Calculated properties

## Zr4AsN2S (11-20) (P-6m2, No. 187), 8.4 Å thick film
r²SCAN+D3(BJ) results
computed bandgap energy: 0.00 eV

## In2Cu9Sc (C2/m, No. 12), neutral interstitial H atom, periodic cell with 36 atoms
PBEsol results
electronic density of states near the Fermi level (within about 0.4 eV): 0.444 states/eV per atom

## AgFr2SbCl6 (Fm-3m, No. 225), neutral interstitial O atom, periodic cell with 30 atoms
r²SCAN+D3(BJ) results
net magnetic moment of the simulation cell (spin only): 2 μB
largest atomic spin magnetic moment: 1.651 μB

## TlScGeCl6 (P312, No. 149)
HSE06 results
a-axis lattice constant: 6.775 angstrom
unit cell dimension c: 7.074 angstrom
volumetric mass density: 3.158 g/cm^3
nearest-neighbor distance averaged over all atoms: 2.604 angstrom
minimum distance between any two atoms: 2.499 angstrom

## CuNiCo2 (P3m1, No. 156), neutral Ni on the Cu site, relative to the pure elements, supercell of 36 atoms
SCAN+rVV10 results
remark: doubtful: it includes the strain energy of another functional's geometry
E_f: -0.10 eV

## Ge2Bi2Se5 (P-3m1, No. 164), two-dimensional crystal, 2L
rSCAN results
EA: 4.81 eV

## Ag2HgI4 (I-42m), (101) surface, 22.6 Å film
GAM results
remark: doubtful: it includes the strain energy of another functional's geometry
γ_surf: 0.09 J/m²

## FrAsH (C2/m, No. 12)
r2SCAN results
minimum distance between any two atoms: 1.540 angstrom

## CoNiSi4 (Pmmn), Cu substituting for Co, 1 in 4
PBEsol results
electronic density of states near the Fermi level (within about 0.4 eV): 0.213 states/eV per atom

## Ni2Co5Fe2Si (P4/mmm, No. 123)
PBEsol+DMFT results
largest paramagnetic-state d-shell local moment at long times: 1.931 μB
instantaneous d-shell moment (maximum over sites): 2.452 μB

## CsClF (I4/mmm, No. 139)
PET-MAD-S 1.6+D3(BJ) (machine-learned potential) results
C44: 6.98 GPa
ν_H: 0.313
speed of sound (longitudinal, polycrystalline): 3.094 km/s
polycrystalline shear wave velocity: 1.613 km/s
elastic Debye temperature θ_D: 176.4 K

## ZrI2, S substituting for I (site 1 of 2) in a sheet, 1 in 24
r2SCAN results
net magnetic moment of the simulation cell (spin only): 1 μB
largest atomic spin magnetic moment: 0.564 μB

## Sc2Mn2O7 (Fd-3m), Cr substituting for Mn, 1 in 8
r2SCAN results
remark: doubtful
computed largest eigenvalue gap in the neighborhood of the Fermi level: 0.736 eV

## CaY3 (P63/mmc)
r²SCAN+SOC results
electronic density of states near the Fermi level (within about 0.4 eV): 1.800 states/eV per atom

## Al3GaIn2N6 (R3, No. 146), neutral In vacancy (site 1 of 2), periodic cell with 48 atoms
evGW@r²SCAN results
computed highest occupied to lowest unoccupied eigenvalue gap: 1.557 eV

## AlCoFe (P3m1, No. 156), neutral Co vacancy (14-fold site), periodic cell with 36 atoms
PBEsol+DMFT results
largest paramagnetic-state d-shell local moment at long times: 2.389 μB
instantaneous d-shell moment (maximum over sites): 2.659 μB

## Rh3BaGe2 (P6/mmm, No. 191), Al at the Ge position, substitution level 1/12
rev-vdW-DF2 results
electronic density of states near the Fermi level (within about 0.4 eV): 0.387 states/eV per atom

## AlB2-type VB2 (P6/mmm), Na substituting for V, 1 in 8
PBEsol results
electronic density of states near the Fermi level (within about 0.4 eV): 0.336 states/eV per atom

## niobium metal (Nb), As substitutional, 12.5% As substitution
HSE06 results
electronic density of states near the Fermi level (within about 0.4 eV): 0.528 states/eV per atom

## FeRh4AuGa2 (P4/mmm)
PBEsol results
electronic density of states near the Fermi level (within about 0.4 eV): 0.787 states/eV per atom
spin polarization P close to the Fermi level: 4.09 %
largest atomic spin magnetic moment: 3.121 μB

## Chevrel phase Mo6CaS8, B at the S position (next to 1 Ca and 3 Mo), substitution level 1/16
r2SCAN results
electronic density of states near the Fermi level (within about 0.4 eV): 0.400 states/eV per atom

## Pt3Rh (11-20) (R-3m, No. 166), 8.2 Å thick film
r2SCAN results
γ_surf: 2.22 J/m²

## VTi3CN3 (R3m, No. 160)
PET-OMAD-S (machine-learned potential) results
E_form: -1.58 eV/atom

## NiCoIr2 (I4/mmm, No. 139), Zn at the Ni position, substitution level 1/8
HISS results
remark: doubtful
net magnetic moment of the simulation cell (spin only): 43.03 μB